Calculations on Cs2PtC2 in P-3m1 with Slack's formula on r2SCAN's elastic constants yield a κ_lat at 300 K from Slack's equation of 0.7 W m-1 K-1. Calculations on triclinic CaNiAs₂O₇ in No. 2 (temperature: 300) with Boltzmann equation in the hybrid HSE06 (remark: without scattering by spins) yield an orientation-averaged phonon thermal conductivity at 300 K calculated with the HSE06 hybrid functional of 1.76 W m-1 K-1, a min. principal κ_L (300 K, BTE, HSE06) of 1.47 W m-1 K-1 and a ratio of largest to smallest principal lattice thermal conductivity at 300 K from the phonon Boltzmann equation at the HSE06 level of 1.42. With DFT-r2SCAN, we obtain for the (310) surface of Zr2Co2In in P4/mbm a work function φ of 3.97 eV. With DFT-r2SCAN, we obtain for orthorhombic CaSc₄O₆ in No. 63 a volume per atom of 11.6 Å3/atom. With DFT-r2SCAN, we obtain for monoclinic Mn₆O₁₁(OH) in No. 9 a modulus of rigidity (G) of 75 GPa and a Young's modulus of 196 GPa. Calculations on CsErZnTe3 in Cmcm with HSEsol yield a calculated density of 5.94 g/cm3 and an energy relative to competing phases of -21 meV per atom. As measured, CsErZnTe3 (Cmcm) has a density of 5.916 g/cm³ (orthorhombic, 153 K, calculated from X-ray cell). Calculations on tetragonal Ca₂AgGa₇ in No. 115 with DFT-r2SCAN yield an electron group velocity at the Fermi surface of 8.75 10⁵ m/s, a plasma frequency along the a axis of 5.59 eV, an unscreened plasma frequency along b of 5.59 eV and a ħω_p,c of 2.37 eV. With DFT-r2SCAN, we obtain for monoclinic Ga₂Te₃ in No. 9 a modulus of rigidity (G) of 18 GPa and a Young's modulus of 45 GPa. With strained cells' levels (r2SCAN, without spin-orbit coupling), we obtain for CuIn5Se4S4 in P-42m a deformation potential Ξ of the conduction band of 2.4 eV. With a photodiode's simulation (drift-diffusion, with HSE06's gap and carriers and r2SCAN+rVV10's spectrum), we obtain for orthorhombic BaSbO₂Cl in No. 63 a bandwidth-efficiency product (BEP) of 0.00 GHz. With r2SCAN+rVV10, we obtain for tetragonal BaAg₂SiSe₄ in No. 121 a formation energy of -0.92 eV per atom. With a fit to the RPA's screening (on r2SCAN's bands), we obtain for monoclinic Bi₂ZnO₄ in No. 12 an inverse screening radius of 1.34 Å⁻¹. With r2SCAN+rVV10, we obtain for the (11-21) facet of trigonal ordered CdTe₀.₇₅S₀.₂₅ in No. 156 a specific surface energy of 0.43 J m-2. Calculations on wurtsalt ZnZrN₂ (temperature: 300, grain: 2, mass of: Zn, mass: 28.0) with Boltzmann equation in r2SCAN, with Zn's mass set to 28 yield a mean phonon thermal conductivity κ_ph for 2 nm grains at 300 K from the Boltzmann transport equation with r2SCAN force constants and an altered mass for one atomic species of 1.57 W m-1 K-1. With HSE06, on the structure from r2SCAN+rVV10, of the electrons alone, at long wavelengths, we obtain for monoclinic InSbS in No. 12 a HSE06-calculated refractive-index anisotropy Δn of 0.515 and a HSE06 refractive index of 2.826. With Boltzmann equation in r2SCAN, we obtain for tetragonal BaMg₂Ga₂N₄ in No. 83 (temperature: 300, grain: 20) a r2SCAN BTE lattice thermal conductivity at 300 K, averaged over x, y and z of 7.82 W m-1 K-1, a minimum principal component of κ_ph(300 K) from the BTE at the r²SCAN level of 5.57 W m-1 K-1, a ratio of largest to smallest principal lattice thermal conductivity at 300 K from the phonon Boltzmann equation at the r²SCAN level of 2.21, an average phonon linewidth-to-frequency ratio at 300 K from the Boltzmann transport equation with r2SCAN of 1.37 %, a Wigner coherence term as a fraction of the total lattice thermal conductivity at 300 K (r2SCAN, Boltzmann transport) of 3.63 % and an average lattice thermal conductivity at 300 K for a grain size of 20 nm (r2SCAN) of 3.07 W m-1 K-1. With linear response in r2SCAN, we obtain for trigonal TaGeSi in No. 153 an electron-phonon coupling constant λ (r2SCAN) of 0.67. Calculations on the (0001) facet of rhombohedral RbMg₄P₃ in No. 166 with r2SCAN+rVV10 yield an E_vac − E_VBM of 1.54 eV. With DFT-r2SCAN, we obtain for BaZnGa in P-6m2 a modulus of rigidity (G) of 14 GPa and a Young's modulus of 38 GPa. With DFT-r2SCAN, we obtain for cubic MoZn₃ in No. 221 a transport spin polarization (negative if minority spins dominate) of 0.00 %, a minimum plasma frequency over all directions of 4.02 eV, an intraband plasma frequency maximised over crystal directions of 4.02 eV, a ρ_0λ of 20.8 10⁻¹⁶ Ω m², a best-axis ρλ product of 20.8 10⁻¹⁶ Ω m² and a resistivity × electron MFP, worst axis of 20.8 10⁻¹⁶ Ω m². With r2SCAN+rVV10, we obtain for forsterite (Mg₂SiO₄) a calculated density of 3.26 g/cm3, an energy relative to competing phases of -24 meV per atom and an atomization energy per atom of 5.96 eV per atom. Experimentally, Mg2SiO4 (Pnma) has a density of 3.22 g/cm³ (forsterite, specific gravity). Calculations on rock-salt SrSe with r2SCAN+rVV10 yield an aa component of the lattice thermal conductivity tensor at 300 K (BTE with r2SCAN force constants) of 17.67 W m-1 K-1, a b-axis lattice thermal conductivity at 300 K from the Boltzmann transport equation with r2SCAN of 17.67 W m-1 K-1, a c-axis lattice thermal conductivity at 300 K from the Boltzmann transport equation with r2SCAN of 17.67 W m-1 K-1, a r2SCAN BTE mean free path Λ_50 at 50% thermal conductivity accumulation at 300 K of 45.4 nm, an isotope-pure κ_ph at T = 300 K, averaged over directions (BTE, r2SCAN) of 19.02 W m-1 K-1 and a relative weight of four-phonon processes in the scattering of heat-conducting phonons at 300 K (r2SCAN Boltzmann transport) of 19.9 %. With DFT-r2SCAN, we obtain for cubic Pr₃Pt₃Sb₄ in No. 220 a calculated density of 9.96 g/cm3, an energy relative to competing phases of 38 meV per atom and a density of states at the Fermi level of 0.70 per eV per atom. With DFT-r2SCAN, we obtain for the (0001) facet of rhombohedral Hf₂Zr₂C₃O in No. 166 a work function φ of 4.11 eV.